Pd-Al compound Pd5Al3 (space group Pbam, No. 55), Sn on the Pd site (next to 6 Al and 7 Pd), 1 in 20
functional: r2SCAN+SOC
ΔE_sub: 2.25 eV

AlB2-type CrB2(11-20) (space group P6/mmm, No. 191), 7.4 Å film
functional: r2SCAN+rVV10
remark: doubtful
WF: 5.68 eV
observed: CrB2 (P6/mmm): work function 3.36 eV (probably effective work function, thermionic emission)

CoNi3B4 (space group Pm)
functional: r²SCAN
E_f: -0.25 eV atom⁻¹

Al6Ga4PdAgLi6 (space group P-62m, No. 189)
functional: r²SCAN
E_f: -0.32 eV atom⁻¹

Sc-Co-Pt-Ga compound ScCoPtGa (space group F-43m, No. 216), (1 1 0) slab, 8.7 Å film
functional: mTASK
net spin moment: 0.29 Bohr magnetons per atom

Sn4S7O (space group R3m, No. 160)
functional: HSE
ΔE_mix vs. Fd-3m SnS2 and Fd-3m SnO2: 26.00 meV atom⁻¹

Ca-Co-Ni-Ga compound CaCoNi2Ga4 (space group R-3m, No. 166), (11-20) slab, 10.0 Å film
functional: r²SCAN
γ_surf: 1.31 J/m²

Mo2V3Co (space group R-3m)
functional: GGA-PBEsol
θD^el: 430.1 K

aluminum indium selenide (Al3InSe10) (space group P1, No. 1)
functional: Hartree-Fock
remark: doubtful: it includes the strain energy of another functional's geometry
ΔE_mix vs. Cc In2Se5 and Cc Al2Se5: 10.42 meV atom⁻¹

hcp Ag, Mo on a lattice site, 1 in 36
functional: TM
remark: doubtful: the run may have ended in a false, metastable or unconverged electronic or spin state
density of states within about 0.4 eV of the Fermi energy: 0.413 states/eV per atom
net magnetic moment of the simulation cell (spin only): 0.003 μ_B
largest local magnetic moment (spin contribution): 0.005 μ_B

calcium niobium nitride (Ca2NbN3) (space group Cmc21, No. 36), neutral interstitial H atom, 36-atom cell
functional: LDA
calculated largest eigenvalue gap in the neighborhood of the Fermi level: 2.172 eV
calculated occupied-unoccupied gap: 0.000 eV

Co-Pt-Ni compound CoPt3Ni3, thin film exposing the (010) face, about 7 Å thick (on the ordered crystal's own axes), with Ru for the outermost Pt
functional: r²SCAN
density of states within about 0.2 eV of the Fermi energy: 0.971 states/eV per atom
spin polarization around the Fermi energy: -57.04 %
largest local magnetic moment (spin contribution): 2.154 μ_B

AlTi4SiC2(11-20) (space group P-6m2, No. 187), 6.1 Å film
functional: N12
density of states within about 0.2 eV of the Fermi energy: 0.695 states/eV per atom

Ga3InPAs3 (space group Pmm2, No. 25), neutral As-on-In antisite, 32-atom cell
functional: HSE
calculated largest eigenvalue gap in the neighborhood of the Fermi level: 0.631 eV
calculated occupied-unoccupied gap: 0.631 eV

indium gallium arsenide (In5Ga2As7) (space group I-4m2, No. 119), neutral As vacancy (site 2 of 4), 28-atom cell
functional: HSE
calculated largest eigenvalue gap in the neighborhood of the Fermi level: 0.293 eV
calculated occupied-unoccupied gap: 0.000 eV

Pt2LaB2C (space group I4/mmm, No. 139)
functional: HSE
calculated E_gap: 0.00 eV
observed: band gap 0 eV (LuNi2B2C type, a metal, no gap)